First-principles data

When an As-vacancy defect close to the HfO2-on-GaAs(001) interface (GaAs termination: Ga) (GaAs side of interface 1 (upper cation-terminated (001) face, against HfO2), 7.6 Å deep, coordinated by 4 Ga) is calculated with HSE06 (remark: one site in one model; the defect moves or rebonds away from this site), the total spin magnetisation in charge state -3 is 0.00 μB and the shortest Ga-Ga distance across the vacancy in charge state -3 is 2.40 Å.

When C on O's site next to Zr on Hf's site in HfO2 [Pca21] (charge -1, spin 1/2, on the O site with 4 Hf at a mean 2.18 Å, about C1 symmetry) is calculated with DD-PBE0 on HSE06 geometries (remark: this charge is never the stable one; the electron may be partly the host's own), the total spin population on the C atoms is 0.66 electrons, the total spin population on the Hf atoms is 0.07 electrons, the total spin population on the O atoms is 0.20 electrons and the total spin population on the Zr atoms is 0.07 electrons.